Computed values

When the reaction H2O(g) → O(surface) + H2(g) on O-covered Au(111) at a coverage of 20.6 O atoms/nm², starting from the clean surface (0.87 nm² surface cell) is calculated with rev-vdW-DF2//r²SCAN+rVV10 (remark: r2SCAN+rVV10 missed its lab check; a rebuilt layer, which a real surface needn't reach), the mean ΔE_rxn from zero up to this coverage is 2.26 eV.